Crystal & Symmetry & Case & Method & Result \\
\hline
La$_{3}$MoO$_{18}$Si$_{6}$ & P3, no. 143 & - & r²SCAN & density ρ 4.14 g cm⁻³; energy above the lowest-energy combination of other phases 92 meV per atom; atomisation energy per atom 6.56 eV per atom \\
Mg$_{2}$Rb$_{2}$S$_{3}$ & C2/m, no. 12 & - & r²SCAN & volume 27.7 Å³/atom \\
(110)-oriented NiPd$_{2}$Te$_{2}$ surface & Ibam, no. 72 & slab: large & r²SCAN & E$_{ads}$(O) from r2SCAN 1.862 eV \\
La12Ni6Al & Im-3 & - & r²SCAN & formation enthalpy -0.25 eV per atom \\